Computed values

Within GGA-PBE, the tetragonal Sr₂TiSnO₆(100) surface (I4/m, #87) (11.3 Å thick film) is found to have an average nearest-neighbor distance of 2.059 Å, a film thickness measured between the outermost atomic centers of 10.76 Å and a separation of the closest pair of atoms of 1.759 Å.

Within LDA, the B2 CoAl(110) surface (Pm-3m, #221) (11.9 Å thick film) is found to have an average nearest-neighbor distance of 2.389 Å, a film thickness measured between the outermost atomic centers of 10.11 Å and a separation of the closest pair of atoms of 2.343 Å.